Computed values

r²SCAN run on LiMgF3 (11-20) (R3c, No. 161) finished: surface energy = 0.87 J/m²
r²SCAN run on Pb5Cu10Hg3Zn2S20 (C2), (116) surface finished: surface energy = 0.33 J/m²
r²SCAN run on Zr5Al3C (0001) (P6_3/mcm, No. 193) finished: surface energy = 1.93 J/m²
r²SCAN run on Ti2AlO (10-11) (P6_3/mmc, No. 194) finished: surface energy = 1.70 J/m²
r²SCAN run on HfZrN (102) (Pmn2_1, No. 31) finished: surface energy = 2.48 J/m²
r2SCAN+rVV10 run on SnSb2Te4 (11-20) (R3m, No. 160) finished: surface energy = 0.50 J/m²
r²SCAN run on RuRh16Pt7 (Cm), (11-1) surface finished: surface energy = 2.50 J/m²
r²SCAN run on Sc5Te2 (110) (Cmcm, No. 63) finished: surface energy = 0.91 J/m²
r2SCAN+rVV10 run on KSO2Br (101) (Pmmn, No. 59) finished: surface energy = 0.21 J/m²
r²SCAN run on LaZn11 (112) (I4_1/amd, No. 141) finished: surface energy = 1.20 J/m²
r2SCAN+rVV10 run on RbCdBr3 (Pnma), (102) surface finished: surface energy = 0.27 J/m²
r2SCAN+rVV10 run on Ca2In (Pnma), (100) surface finished: surface energy = 0.73 J/m²
r²SCAN run on MnNi7 (100) (P4/mmm, No. 123) finished: surface energy = 2.45 J/m²
r²SCAN run on Ru16AlSi15 (331) (Fm-3m, No. 225) finished: surface energy = 2.09 J/m²
PBEsol run on Au2TiAl (331) (Fm-3m, No. 225) finished: surface energy = 1.41 J/m²
r2SCAN+rVV10 run on ordered Cd0.2Zn0.8Se (11-23) (R3m, No. 160) finished: surface energy = 0.61 J/m²